First-principles data

[rev-vdW-DF2] one Zn atom on a free-standing 1H-TaS2 sheet with an O impurity on one S site of the upper surface, adsorbed from above, 48-atom sheet supercell: vacuum level on the atom's side minus Fermi level = 5.61 eV
[rev-vdW-DF2//r2SCAN+rVV10] initially bare cubic TaN(100), after replacing 1.3 N per nm² by 3 F each, 0.77 nm² supercell (remark: r2SCAN+rVV10's magnetism here may be an artefact; the starting surface has a lower form): E_vac − EF = 4.75 eV, work function shift with respect to the unmodified surface = 1.23 eV
[PBEsol on rescaled r2SCAN geometries] NiSi in #62, freestanding 1.34-nm-thick (010)-oriented thin film, 8 ML thick (remark: this method missed its lab check on elements' work functions): electron work function = 4.83 eV
[rev-vdW-DF2] adlayer of acac on Al-terminated θ-CuAl2(001), 1.46 nm² cell, acac: acetylacetonate (remark: the surface itself rearranges): work function Φ at 1.4 nm⁻² = 3.36 eV, mean Bader charge per adsorbate at 1.4 per nm² = -2.49 e, work function Φ at 2.7 nm⁻² = 3.21 eV, mean Bader charge per adsorbate at 2.7 per nm² = -2.58 e, work function Φ at 3.4 nm⁻² = 2.99 eV, mean Bader charge per adsorbate at 3.4 per nm² = -2.26 e
[PBEsol on rescaled r2SCAN geometries] Ru in #194, freestanding 1.07-nm-thick (0001)-oriented thin film, 5 layers of atoms, upper face decorated with ordered nitrogen adatoms at an areal density of 7.9 nm⁻² (remark: this method missed its lab check on elements' work functions): (Φ_top + Φ_bottom)/2 = 5.53 eV
[rev-vdW-DF2] NH2 adsorbed on Al-terminated γ-TiAl(110), supercell area of 1.37 nm² (remark: the surface itself rearranges): work function Φ at 5.8 nm⁻² = 2.68 eV, mean Bader charge per adsorbate at 5.8 per nm² = -0.92 e, work function Φ at 8.8 nm⁻² = 2.30 eV, mean Bader charge per adsorbate at 8.8 per nm² = -0.92 e
[rev-vdW-DF2] layer of I adatoms on the (0001) surface of Co, supercell area of 0.85 nm²: work function Φ at 8.2 nm⁻² = 4.66 eV, mean Bader charge per adsorbate at 8.2 per nm² = -0.22 e
[rev-vdW-DF2] adlayer of TiCp on Si-terminated C49-TiSi2(021) (axes a < c < b), supercell area of 1.9 nm²: work function Φ at 0.5 nm⁻² = 4.65 eV, mean Bader charge per adsorbate at 0.5 per nm² = 0.81 e, work function Φ at 1.1 nm⁻² = 4.46 eV, mean Bader charge per adsorbate at 1.1 per nm² = 0.78 e, work function Φ at 1.6 nm⁻² = 4.32 eV, mean Bader charge per adsorbate at 1.6 per nm² = 0.76 e
[r2SCAN+rVV10] F/Mo(100) with 1.3 F atoms nm⁻² adsorbed on the originally clean surface, 0.79 nm² supercell (remark: a rebuilt layer, which a real surface needn't reach; r2SCAN+rVV10's magnetism here may be an artefact; this method missed its lab check on level shifts): E_vac − EF = 4.31 eV, work function shift with respect to the unmodified surface = 0.16 eV
[r2SCAN+rVV10] coherent epitaxial Ru film on Mo(110), 2 ML coverage: work function, φ = 4.89 eV, minimum first-layer–substrate Mo distance = 2.66 angstrom, QTAIM (Bader) charge per atom of the first layer = -0.17 e, magnitude of the Hirshfeld spin moment per top-layer atom = 0.69 μ_B, surface d-band center vs. EF, top layer = -1.40 eV
[r2SCAN+rVV10] pseudomorphic V on single-layer WS2, 2 ML coverage: work function, φ = 3.47 eV, minimum first-layer–substrate S distance = 2.39 angstrom, QTAIM (Bader) charge per atom of the first layer = 0.47 e, magnitude of the Hirshfeld spin moment per top-layer atom = 2.63 μ_B, surface d-band center vs. EF, top layer = 0.77 eV
[rev-vdW-DF2//r2SCAN+rVV10] NiAl(110) surface carrying 17.3 adsorbed hydrogen atoms per nm², with no adsorbates beforehand, 0.92 nm² supercell (remark: r2SCAN+rVV10 missed its lab check on level shifts): E_vac − EF = 4.63 eV, work function shift with respect to the unmodified surface = -0.26 eV